At the r2SCANh level, B2 Be7 C3 [P6_3mc] shows a theoretical least direct gap of 2.92 eV, a density of 2.44 g/cm³ and an energy above competing phases of 141 meV/atom.